a-In–Ga–Zn–O with cation ratio In:Ga:Zn = 5:1:6, H atom (neighbours Ga at 1.62 Å (which has 3 O), In at 2.13 Å (3 O); nearest O at 2.74 and 2.82 Å) at an O vacancy holding one H (charge 0; as H on metal; the missing O was bonded to 1 In, 1 Ga and 1 Zn; nearest metals Ga at 2.0 Å, In at 2.1 Å, Zn at 2.5 Å, Zn at 3.3 Å and Zn at 3.7 Å) by DFT-r2SCAN (remark: a learned potential made the glass; it may ionize in a larger cell; this form is never the stable one in HSE06) -> integrated s spin density within the atom's PAW sphere 0.024 electrons
alpha-Al2O3 (R-3c), Ge on Al's site next to Ge on Al's site, in its lowest form at each charge by DD-r²SCAN (remark: the pair may not be bound; its two charges lie on unlike sites or axes; not checked against measurements) -> (0/2+) charge transition level above the VBM 6.51 eV, pressure derivative of the (+2/0) level position above the valence-band maximum 28 meV/GPa, pressure coefficient of the (+2/0) transition level relative to the conduction band, as depth below the CBM 22 meV/GPa
cubic O₃Y₂ (Ia3̄), Ni_Y defect, Q = -1, S = 1, Y site, CN 6, avg. d(Y–O) = 2.28 Å, ~S₆ by DD-PBE0 on HSE06 geometries -> N↑ − N↓ summed over all Ni atoms 1.78 electrons, N↑ − N↓ summed over all O atoms 0.21 electrons, N↑ − N↓ summed over all Y atoms 0.01 electrons
bare (0001)-oriented cobalt surface, surface Co atom (bonded to 9 Co, and to W of the adsorbate; 0.2 Å below the adsorbate-free surface's top heavy atom) beside reacted WCl6 (split into Cl4W (on Co) and 2 × Cl (on Co)), adsorbate coverage of 1.19 per nm² by PBEsol ΔSCF on r²SCAN+rVV10 geometries (remark: its lab check passed, but had no case like this; its calibration, in a metal, may not carry over; other products may be lower; about the mean of a spin-split line) -> binding energy of the Co 2p3/2 photoemission line (zero at the Fermi level, calibrated using one measured line) 778.68 eV
gaseous Hf(NHMe)(NMe2)3, name: tris(dimethylamido)(methylamido)hafnium by r²SCAN-D4//ωB97X-D3(BJ) (remark: not checked against measurements; the ion is at best metastable) -> adiabatic electron affinity -0.57 eV, anion VDE 0.41 eV
the reaction Al(dmap)Cl2* → AlCl2* + dmap* on Al-terminated NiAl(100), dmap: 1-dimethylamino-2-propoxide by r²SCAN+rVV10//rev-vdW-DF2 (remark: the same calculation in rev-vdW-DF2 missed its lab check; only an estimate, as no saddle converged; further bonds break past the saddle) -> ETS − EIS, with the adsorbed reactant as initial state 1.71 eV, ETS − E(gas-phase reactant) -1.14 eV
the transition state in the aqueous cleavage of the Zr-O bond of Zr(OH)3-OZr(OH)3 (a cluster model of ZrO2) by water, 1 further explicit water, in pure water, hydrolysis; at this point: Zr-O breaks by B3LYP-D4/C-PCM -> Zr(central)–O(leaving) bond length 3.177 angstrom, magnitude of the imaginary frequency ν‡ 103 cm⁻¹
2×1-reconstructed (100) face of silicon with one hydrogen atom chemisorbed on every dimer atom, band of the bend of SiH bonded to three Si (mixed with the symmetric Si-C stretch of CH3 bonded to Si; 2 modes per cell) at the reacting site after the step Si-H* + SiMe3Cl → Si-SiMe3* + HCl, in-plane cell area of 1.2 nm² by rev-vdW-DF2 (remark: the product may have lower forms) -> intensity-weighted band center in the harmonic approximation 583 cm⁻¹
bare (111)-oriented platinum surface, C atom (in C6H18HfN3; bonded to 3 H and N; one of 6 alike) of the adsorbed product of the step Hf(NMe2)4 → Hf(NMe2)3* + NMe2*, adsorbate coverage of 0.94 per nm² by r²SCAN ΔSCF on r²SCAN+rVV10 geometries (remark: its lab check passed, but had no case like this; the program warned about the relaxation's electronic state; the product may have lower forms; the hole is probably overscreened in this small cell; a charge-transfer final state, so the main line may lie higher) -> binding energy of the C 1s photoemission line (zero at the Fermi level, calibrated using one measured line) 285.63 eV
polar orthorhombic (Pca21) HfO₂ with Nd on 6.25% of the cation sites and compensating vacancies on 1.56% of the O sites, Hf₃₀Nd₂O₆₃ SQS (one configuration), (111) film strained biaxially by -2%, collective polarization reversal with role reversal of polar and spacer layers by DFT-r2SCAN (remark: not checked against measurements) -> energy barrier to polarisation reversal, ΔEb 63.8 meV per formula unit, energy difference between the reversed and initial states at fixed dopant positions 26.5 meV per formula unit, spontaneous polarisation along c, taken as half the switched charge 49.9 μC/cm2
Ir_Al in Al₃Ti(110) (Al termination, depth 4.0 Å), Ir moves off-site on relaxation by BEEF-vdW on rescaled rev-vdW-DF2 geometries (remark: the same calculation in rev-vdW-DF2 missed its lab check on pure metals) -> substitution energy E_sub (Ir on the Al site, elemental solid reference states) 0.35 eV
the reaction SiBrI* → SiI* + Br* on Si/Ti-terminated C54-TiSi2(131) (axes a < b < c) by RPBE//rev-vdW-DF2 (remark: a bond is so stretched that an adsorbate may be little more than its pieces; further bonds break past the saddle) -> ETS − EIS, with the adsorbed reactant as initial state 0.01 eV
near-interface arsenic vacancy in the Al₂O₃/In-terminated InAs(001) stack, 2.0 Å below interface 1 on the InAs side, top Al₂O₃/cation-terminated InAs(001) interface by DFT-HSE06 (remark: one site in one model; one charge is only metastable; a nearby site is lower; a lower state of another sort isn't counted; includes a wider rearrangement of the stack; the defect moves or rebonds away from this site; this method missed its lab check) -> thermodynamic charge transition level ε(+1/0) referenced to the InAs valence band maximum 1.11 eV, thermodynamic charge transition level ε(+1/-1) referenced to the InAs valence band maximum 1.07 eV
bridged organosilica glass (SiCOH) with 25% CH₂ and 75% O bridges (simulated as Si₃₂C₁₆O₄₈H₃₂), reaction Si-C + CH3OH → Si-OCH3 + H-C of one molecule with one Si-C bond, one bond selected for low ETS, r = 1.86 Å, θ(Si–C–X) = 108°/111°/114°, nearest neighbors of attacked Si: 3 O and 1 C, of leaving C: 2 H and 2 Si by PBE0-D3(BJ) on r²SCAN+rVV10 geometries (remark: barely checked against measurements; the glass is a bond-switching model; probably about 0.2 eV too low, to judge by coupled cluster on molecules) -> transition state energy ETS (referenced to the free gas and pristine glass) 1.60 eV, reaction barrier measured from the molecule's most stable state beside the bond 2.03 eV
CMo₂ (Pbcn), Li diffusion by exchange with a vacancy, substituting for Mo, with an Mo vacancy partner, cell setting a < c < b by DFT-r2SCAN (remark: not checked against measurements; activation energies built on it missed their lab check) -> migration energy along [100] 2.96 eV, upper limit of the migration energy within the (010) plane 3.02 eV, upper limit on the migration energy for diffusion in all three dimensions 3.03 eV, peak energy of the highest impurity–vacancy exchange step, measured from the most strongly bound impurity–vacancy pair 1.40 eV
Ti substituting for Al at the coincidence interface of Al3Sc(111) with Ti-terminated TiN(111), 0.87 nm² of interface per solute atom, surface cell ratio 1:4, relative rotation 0°, residual TiN strain -3.4% / -3.4% by DFT-PBEsol (remark: not checked against measurements; an idealized interface, with no sites tried inside the TiN) -> ΔE_seg for the lowest-energy segregation site, bulk Al₃Sc substitutional reference (negative = attractive) 0.00 eV
a-In–Ga–Zn–O with cation ratio In:Ga:Zn = 3:1:1, In atom (bonded to 6 O; 3.33 Å from the defect) at interstitial H (charge +1; as a hydroxyl; nearest metals In at 2.4 Å, Zn at 2.6 Å, In at 2.6 Å, In at 2.9 Å and Ga at 3.0 Å) by LAK on r²SCAN geometries (remark: such values missed their lab check, which had only other elements; a learned potential made the glass; the sign means little, as η is near 1) -> ¹¹⁵In NQCC (C_Q) -120 MHz
reaction Co(acac)2(g) + 2 SiH4(g) → CoSi2(s) + 2 CH3CCH(g) + 2 HCHO(g) + 2 CO(g) + 5 H2(g), acac: acetylacetonate by r²SCAN+rVV10//rev-vdW-DF2 (remark: this method missed its lab check, putting depositions too far uphill) -> ΔE_elec of reaction 7.98 eV, reaction Gibbs energy at 200 °C with all gaseous species at partial pressures of 1 bar 1.61 eV, reaction Gibbs energy at 300 °C with all gaseous species at partial pressures of 1 bar 0.47 eV, reaction Gibbs energy at 400 °C with all gaseous species at partial pressures of 1 bar -0.69 eV
baddeleyite-type HfO₂, W_Hf-Zr_Hf complex, charge +1, spin 1/2, about C1 symmetry, nucleus: W with 7 O at 1.91 to 2.21 Å, part of the defect and with the most spin by DFT-HSE06 (remark: transition-metal guests' couplings missed their lab check; much of the isotropic part may be the PAW potential's error; the PAW potential made test molecules' isotropic parts too large; the orbital term is left out, and may be large; the isotropic part lacks core polarization; in a test radical the isotropic part was over 25% off the all-electron value) -> ¹⁸³W Fermi contact coupling a_iso -175 MHz
the gas-phase protolysis SiH(CH3)3 + HBr → SiHBr(CH3)2 + CH4 by PBE0-D3(BJ)//ωB97X-D3(BJ) (remark: the same calculation in ωB97M-V missed its lab check on activation energies) -> activation enthalpy at 298 K relative to the separated reactants on the singlet surface 121.4 kJ/mol
4H-CSi, substitutional vanadium impurity at the Si site complexed with a vacancy on the C sublattice, hh configuration (C at an h site, Si at an h site), magnetic moment 1 μB in charge state 0 and 0 μB in charge state -1 by r²SCAN + one-dimensional multiphonon theory with HSE06 coupling (remark: the spin is unsure; such values missed their lab check badly, and real capture can be far faster) -> direct non-radiative multiphonon capture cross-section for electrons at 300 K, defect initially in charge state 0 3e-20 cm²
1T-HfS₂, Tiᵢ defect by DFT-HSE06 (remark: the guest may have taken a host atom's site) -> distance between Ti and its nearest neighbor S in the +4 charge state 2.31 angstrom
a-In–Ga–Zn–O with cation ratio In:Ga:Zn = 2:1:1, O atom (bonded to 3 In; 2.47 Å from the defect) at an O vacancy holding two H (charge 0; as two H on metals; the missing O was bonded to 1 In, 2 Ga and 1 Zn; nearest metals Ga at 1.7 Å, Zn at 1.8 Å, In at 2.2 Å, Ga at 3.1 Å and In at 3.7 Å) by LAK on r²SCAN geometries (remark: such values missed their lab check; a learned potential made the glass) -> ¹⁷O NMR quadrupolar coupling parameter C_Q 5.20 MHz
the reaction TiI4(g) + 4/3 NH3(g) → TiN(s) + 1/6 N2(g) + 4 HI(g) by RPBE//rev-vdW-DF2 (remark: this method missed its lab check, putting depositions too far uphill) -> ΔE_elec of reaction 2.41 eV, reaction Gibbs energy at 200 °C with all gaseous species at partial pressures of 1 bar 0.89 eV, reaction Gibbs energy at 300 °C with all gaseous species at partial pressures of 1 bar 0.68 eV, reaction Gibbs energy at 400 °C with all gaseous species at partial pressures of 1 bar 0.47 eV